Computed values

r2SCAN run on KAg4F4 (space group Cmmm), no spin finished: volume = 15.8 Å³/atom
r2SCAN run on LiN3 (space group C2/m) finished: volume = 10.7 Å³/atom
r2SCAN+rVV10 run on ordered Hg0.5Zn0.5Po (space group P41212), no spin finished: volume = 36.1 Å³/atom
PBE run on spinel NiFeAlO4 (space group Imma) finished: volume = 9.9 Å³/atom
r2SCAN+U run on Li2Fe3O4(AsO4) (space group Imm2) finished: volume = 10.1 Å³/atom
r2SCAN+D4 run on Lu2SbO3Br3 (space group P-3m1) finished: volume = 20.5 Å³/atom
r2SCAN run on KBa3Sn3Cl13 (space group R3) finished: volume = 33.1 Å³/atom
r2SCAN run on Ca2Al2(B2O5)(BO3)2 (space group P-1) finished: volume = 9.7 Å³/atom